Task: estimate the CCSD(T)//ωB97X-D3(BJ) result for dissociative electron attachment to gas-phase Pt(CO) giving Pt⁻ + CO (remark: not checked against measurements; includes a large, rough spin-orbit shift).
Answer: thermodynamic threshold (T = 0 K) 0.74 eV

Task: estimate the ωB97M-V//ωB97X-D3(BJ) result for dissociative electron ionisation of an isolated HfFCl molecule giving neutral HfCl, F⁺ and 2 outgoing electrons (remark: not checked against measurements).
Answer: thermodynamic threshold (T = 0 K) 24.24 eV

Task: estimate the PBE0-D3(BJ)//ωB97X-D3(BJ) result for dissociative electron ionisation of an isolated MoClBr2 molecule giving neutral MoBr2, Cl⁺ and 2 outgoing electrons (remark: not checked against measurements).
Answer: thermodynamic threshold (T = 0 K) 16.89 eV

Q: What does B2GP-PLYP-D3(BJ)//ωB97X-D3(BJ) give for the reaction LuI3(g) + e⁻ → LuI2⁻(g) + I(g) (remark: not checked against measurements)?
A: The thermodynamic threshold (T = 0 K) is 1.94 eV.

Q: What does B2GP-PLYP-D3(BJ)//ωB97X-D3(BJ) give for the gas-phase dissociative ionization e⁻ + GeH3Cl → GeH3 + Cl⁺ + 2 e⁻ (remark: not checked against measurements)?
A: The thermodynamic threshold (T = 0 K) is 16.96 eV.

Task: estimate the PBE0-D3(BJ)//ωB97X-D3(BJ) result for the CO⁺ + Mn(OH)(CO)2 + 2e⁻ fragmentation channel of gas-phase Mn(OH)(CO)3 under electron impact (remark: not checked against measurements; a ground state's spin is unsure).
Answer: thermodynamic threshold (T = 0 K) 15.11 eV

Q: What does ωB97M-V//ωB97X-D3(BJ) give for the formation of the loosely bound complex NBr⁻ and a free H atom by DEA to NHBr in the gas phase (remark: not checked against measurements)?
A: The thermodynamic threshold (T = 0 K) is 2.18 eV.

Q: What does CCSD(T)//ωB97X-D3(BJ) give for electron-impact ion-pair formation from gas-phase AlH(NH2)2 giving Al(NH2)2⁺ and H⁻ (remark: not checked against measurements)?
A: The thermodynamic threshold (T = 0 K) is 9.66 eV.

Task: estimate the B2GP-PLYP-D3(BJ)//ωB97X-D3(BJ) result for the gas-phase dissociative electron attachment e⁻ + Mn(EtCp)2 → Mn(EtCp)⁻ + EtCp (remark: not checked against measurements; a ground state's spin is unsure).
Answer: thermodynamic threshold (T = 0 K) 2.10 eV

Task: estimate the PBE0-D3(BJ)//ωB97X-D3(BJ) result for the gas-phase ion-pair formation e⁻ + Ru(PhEt)(C4H6) → Ru(PhEt)⁻ + 1,3-C4H6⁺ + e⁻ (PhEt: ethylbenzene, ligand: butadiene) (remark: not checked against measurements).
Answer: thermodynamic threshold (T = 0 K) 11.78 eV

Q: What does ωB97M-V//ωB97X-D3(BJ) give for the gas-phase dissociative electron attachment e⁻ + Ga(NEt2)3 → Ga(NEt2)2⁻ + NEt2 (remark: not checked against measurements)?
A: The thermodynamic threshold (T = 0 K) is 1.53 eV.

Task: estimate the CCSD(T)//ωB97X-D3(BJ) result for the gas-phase ion-pair formation e⁻ + i-Si4H10 → SiH(SiH3)2⁻ + SiH3⁺ + e⁻ (remark: not checked against measurements).
Answer: thermodynamic threshold (T = 0 K) 9.07 eV

Q: What does r2SCAN-D4//ωB97X-D3(BJ) give for the gas-phase dissociative electron attachment e⁻ + GaH3(PMe3) → GaH3⁻ + PMe3 (remark: not checked against measurements)?
A: The thermodynamic threshold (T = 0 K) is 0.69 eV.

Q: What does r2SCAN-D4//ωB97X-D3(BJ) give for the reaction CF2Br2(g) + e⁻ → CF2Br⁻(g) + Br(g) (remark: not checked against measurements)?
A: The thermodynamic threshold (T = 0 K) is 0.52 eV.

Task: estimate the B2GP-PLYP-D3(BJ)//ωB97X-D3(BJ) result for the reaction SbCl5(g) + e⁻ → SbCl4⁻(g) + Cl(g) (remark: not checked against measurements).
Answer: thermodynamic threshold (T = 0 K) -2.09 eV

Task: estimate the ωB97M-V//ωB97X-D3(BJ) result for the gas-phase dissociative ionization e⁻ + PH(NMe2) → PH + NMe2⁺ + 2 e⁻ (remark: not checked against measurements; a ground state's spin is unsure; the ion is taken intact, though it has a lower isomer).
Answer: thermodynamic threshold (T = 0 K) 11.81 eV

Q: What does r2SCAN-D4//ωB97X-D3(BJ) give for the gas-phase dissociative electron attachment e⁻ + CH2Ph → Ph⁻ + CH2 (parent molecule: benzyl radical) (remark: not checked against measurements)?
A: The thermodynamic threshold (T = 0 K) is 4.21 eV.

Task: estimate the B2GP-PLYP-D3(BJ)//ωB97X-D3(BJ) result for the gas-phase dissociative ionization e⁻ + CoCp(NH3) → Co(NH3) + Cp⁺ + 2 e⁻ (remark: not checked against measurements; a ground state's spin is unsure).
Answer: thermodynamic threshold (T = 0 K) 12.14 eV

Task: estimate the PBE0-D3(BJ)//ωB97X-D3(BJ) result for the gas-phase dissociative electron attachment e⁻ + LaH(NHMe)2 → La(NHMe)2 + H⁻ (remark: not checked against measurements).
Answer: thermodynamic threshold (T = 0 K) 2.18 eV

Task: estimate the PBE0-D3(BJ)//ωB97X-D3(BJ) result for the gas-phase dissociative ionization e⁻ + TaO(OMe)2 → TaO(OMe) + OCH3⁺ (rearranged) + 2 e⁻ (remark: not checked against measurements).
Answer: thermodynamic threshold (T = 0 K) 12.29 eV

Task: estimate the PBE0-D3(BJ)//ωB97X-D3(BJ) result for the gas-phase dissociative electron attachment e⁻ + MoCl3(OEt) → MoCl2(OEt)⁻ + Cl (remark: not checked against measurements).
Answer: thermodynamic threshold (T = 0 K) 1.78 eV

Task: estimate the PBE0-D3(BJ)//ωB97X-D3(BJ) result for the reaction NbBr5(g) + e⁻ → NbBr4⁻(g) + Br(g) (remark: not checked against measurements).
Answer: thermodynamic threshold (T = 0 K) -0.54 eV

Q: What does B2GP-PLYP-D3(BJ)//ωB97X-D3(BJ) give for the gas-phase dissociative ionization e⁻ + AlMe2(SiH3) → AlMe2 + SiH3⁺ + 2 e⁻ (remark: not checked against measurements)?
A: The thermodynamic threshold (T = 0 K) is 10.98 eV.

Q: What does PBE0-D3(BJ)//ωB97X-D3(BJ) give for the dissociation of an isolated SiF(NH2)3 molecule into Si(NH2)3 and F⁻ upon capture of a free electron (remark: not checked against measurements)?
A: The thermodynamic threshold (T = 0 K) is 3.55 eV.

Q: What does B2GP-PLYP-D3(BJ)//ωB97X-D3(BJ) give for the gas-phase dissociative ionization e⁻ + TeCl(NHMe) → Te(NHMe) + Cl⁺ + 2 e⁻ (remark: not checked against measurements)?
A: The thermodynamic threshold (T = 0 K) is 15.59 eV.

Task: estimate the r2SCAN-D4//ωB97X-D3(BJ) result for dissociative electron ionisation of an isolated CaF2 molecule giving neutral CaF, F⁺ and 2 outgoing electrons (remark: not checked against measurements).
Answer: thermodynamic threshold (T = 0 K) 23.53 eV

Q: What does ωB97M-V//ωB97X-D3(BJ) give for the gas-phase ion-pair formation e⁻ + PtH2 → PtH⁺ + H⁻ + e⁻ (remark: not checked against measurements; unsure, as CCSD(T) disagrees; spin-contaminated)?
A: The thermodynamic threshold (T = 0 K) is 11.41 eV.

Task: estimate the PBE0-D3(BJ)//ωB97X-D3(BJ) result for the gas-phase dissociative electron attachment e⁻ + SiMe2(NH2)2 → SiMe2(NH2) + NH2⁻ (remark: not checked against measurements).
Answer: thermodynamic threshold (T = 0 K) 3.93 eV

Q: What does CCSD(T)//ωB97X-D3(BJ) give for the gas-phase dissociative electron attachment e⁻ + TeO2Cl → TeO2 + Cl⁻ (remark: not checked against measurements)?
A: The thermodynamic threshold (T = 0 K) is -2.57 eV.

Task: estimate the r2SCAN-D4//ωB97X-D3(BJ) result for SI(g) + e⁻ → S(g) + I⁻(g) (remark: not checked against measurements).
Answer: thermodynamic threshold (T = 0 K) -0.63 eV

Task: estimate the r2SCAN-D4//ωB97X-D3(BJ) result for the V(NH2)⁺ + O + 2e⁻ channel in electron ionization of gaseous VO(NH2) (remark: not checked against measurements).
Answer: thermodynamic threshold (T = 0 K) 13.03 eV

Q: What does ωB97M-V//ωB97X-D3(BJ) give for the dissociation of an isolated MoF2Cl4 molecule into MoFCl4 and F⁻ upon capture of a free electron (remark: not checked against measurements)?
A: The thermodynamic threshold (T = 0 K) is -0.70 eV.